Computed values

Crystal	System	Theory	Remark	Result
methylated amorphous SiO2 with 2.8 Si-CH3/nm² and 1.4 OH/nm² (model of SiOCH)	triethylaluminium adsorbed on a full inhibitor layer of (dimethylamino)trimethylsilane (bound by SiMe3(NMe2) + H* → SiC3H9* + C2H7N; 0.7 per nm²), 1.45 nm² surface unit cell	transition-state theory on rev-vdW-DF2//r²SCAN+rVV10	not checked against measurements; one patch of a glass that a learned potential made; the slab may have a lower form; with estimated vibrations	log10(k_des/s⁻¹) for molecular desorption at 150 °C 12.1
bare Ru(0001)	(diisopropylamino)silane adsorbed on a full inhibitor layer of butanethiol (bound by BuSH → C4H9S* + ½ H2; 5.7 per nm²), less one molecule per cell,, 1.57 nm² cell	transition-state theory on optB88-vdW//r²SCAN+rVV10	not checked against measurements; with estimated vibrations	log10(k_des/s⁻¹) for molecular desorption at 150 °C 10.0; log10(k_des/s⁻¹) for molecular desorption at 250 °C 11.5; log10(k_des/s⁻¹) for molecular desorption at 350 °C 12.4
clean (110) facet of W	tetrakis(dimethylamido)hafnium adsorbed on a full inhibitor layer of 1-hexyne (bound by BuCCH → C6H9* + ½ H2; 5.4 per nm²), 1.48 nm² surface unit cell	transition-state theory on r²SCAN+rVV10	not checked against measurements; with estimated vibrations	log10(k_des/s⁻¹) for molecular desorption at 150 °C 12.5
clean (111) facet of Cu	tetrakis(dimethylamido)zirconium adsorbed on a full inhibitor layer of acetylacetone (enol) (bound by Hacac → C5H7O2* + ½ H2; 2.7 per nm²), 1.48 nm² surface unit cell	transition-state theory on r²SCAN+rVV10	not checked against measurements; with estimated vibrations	log10(k_des/s⁻¹) for molecular desorption at 150 °C 11.9
clean (0001) facet of Co	tricarbonyl(trimethylenemethane)ruthenium adsorbed on a full inhibitor layer of ethanol (bound by EtOH → C2H5O* + ½ H2; 5.4 per nm²), less one molecule per cell,, 1.47 nm² surface unit cell	transition-state theory on optB88-vdW//r²SCAN+rVV10	not checked against measurements; the reference layer relaxed to a lower form; with estimated vibrations	log10(k_des/s⁻¹) for molecular desorption at 150 °C 11.2; log10(k_des/s⁻¹) for molecular desorption at 250 °C 12.4
amorphous Al2O3 with 7.2 OH per nm²	tricarbonyl(trimethylenemethane)ruthenium adsorbed on a full inhibitor layer of acetylacetone (enol) (bound by Hacac + OH* → C5H7O2* + H2O; 3.6 per nm²), 1.11 nm² cell	transition-state theory on rev-vdW-DF2//r²SCAN+rVV10	not checked against measurements; one patch of a glass that a learned potential made; the slab has a lower form; with estimated vibrations	log10(k_des/s⁻¹) for molecular desorption at 150 °C 12.9
amorphous Si3N4 with 4.3×10¹⁴ cm⁻² NH2 and 4.3×10¹⁴ cm⁻² NH	Mo(CO)6 adsorbed on a full inhibitor layer of 2,2,6,6-tetramethyl-3,5-heptanedione (enol) (bound by Hthd + NH2* → C11H19O2* + NH3; 1.7 per nm²), 1.16 nm² surface unit cell	transition-state theory on ωB97M-V//r²SCAN+rVV10	not checked against measurements; one patch of a glass that a learned potential made; the slab has a lower form; with estimated vibrations	log10(k_des/s⁻¹) for molecular desorption at 150 °C 11.8; log10(k_des/s⁻¹) for molecular desorption at 250 °C 12.7
2×1-reconstructed Si(100) with both atoms of each dimer terminated by one H apiece	dicarbonyl(cyclopentadienyl)(ethyl)ruthenium adsorbed, 1.18 nm² surface unit cell	transition-state theory on HSE06-D3(BJ)//r²SCAN+rVV10	not checked against measurements	log10(k_des/s⁻¹) for molecular desorption at 150 °C 11.2; log10(k_des/s⁻¹) for molecular desorption at 250 °C 12.5
amorphous HfO2 with 6.7 OH/nm²	inhibitor layer of trimethylamine (bound by NMe3 → NMe3*), inhibitor coverage 0.8 nm⁻² (molecules), 1.19 nm² cell	transition-state theory on optB88-vdW//r²SCAN+rVV10	r2SCAN+rVV10 missed its lab check on layers' densities and losses; one patch of a glass that a learned potential made; this layer may not form	log10(k_des/s⁻¹) for molecular desorption at 150 °C 4.6; log10(k_des/s⁻¹) for molecular desorption at 250 °C 7.1; log10(k_des/s⁻¹) for molecular desorption at 350 °C 8.7; log10(k_des/s⁻¹) for molecular desorption at 450 °C 9.8
amorphous InGaZnO4 with 6.9 OH/nm²	bis(ethylcyclopentadienyl)ruthenium adsorbed on a full inhibitor layer of butanethiol (bound by BuSH + OH* → C4H9S* + H2O; 5.2 per nm²), less one molecule per cell,, 1.16 nm² surface unit cell	transition-state theory on rev-vdW-DF2//r²SCAN+rVV10	not checked against measurements; one patch of a glass that a learned potential made; the slab has a lower form; with estimated vibrations	log10(k_des/s⁻¹) for molecular desorption at 150 °C 11.9
Si0.5Ge0.5(100)-(2×1), with one Cl on each dimer atom	Ge2H6 adsorbed, 1.22 nm² cell	transition-state theory on optB88-vdW//r²SCAN+rVV10	not checked against measurements; a lower, reacted state exists; one random arrangement of the alloy	log10(k_des/s⁻¹) for molecular desorption at 150 °C 12.6
bare (100) face of TiN	bis(ethylbenzene)molybdenum adsorbed on a full inhibitor layer of bis(dimethylamino)dimethylsilane (bound by SiMe2(NMe2)2 → SiC4H12N* + C2H6N*; 1.1 per nm²), 1.78 nm² surface unit cell	transition-state theory on rev-vdW-DF2//r²SCAN+rVV10	not checked against measurements; a structure isn't fully relaxed; with estimated vibrations	log10(k_des/s⁻¹) for molecular desorption at 150 °C 11.9
clean (110) facet of Mo	tricarbonyl(trimethylenemethane)ruthenium adsorbed on a full inhibitor layer of butanal (bound by butanal → C4H7O* + ½ H2; 5.9 per nm²), 1.54 nm² surface unit cell	transition-state theory on optB88-vdW//r²SCAN+rVV10	not checked against measurements; with estimated vibrations	log10(k_des/s⁻¹) for molecular desorption at 150 °C 11.9; log10(k_des/s⁻¹) for molecular desorption at 250 °C 13.0
4H-SiC(0001) slab with every top-layer silicon atom terminated by one hydrogen atom	bis(cyclopentadienyl)ruthenium adsorbed, 0.98 nm² surface unit cell	transition-state theory on rev-vdW-DF2//r²SCAN+rVV10	not checked against measurements; on the hexagonally stacked one of this polytype's two terraces	log10(k_des/s⁻¹) for molecular desorption at 150 °C 12.8
Cu2O(100) surface bearing 5.6 bridging OH groups per nm², representing the native oxide of copper	bis(ethylcyclopentadienyl)ruthenium adsorbed on a full inhibitor layer of ethanol (bound by EtOH + OH* → C2H5O* + H2O; 5.6 per nm²), 1.43 nm² surface unit cell	transition-state theory on HSE06-D3(BJ)//r²SCAN+rVV10	not checked against measurements; with estimated vibrations	log10(k_des/s⁻¹) for molecular desorption at 150 °C 12.4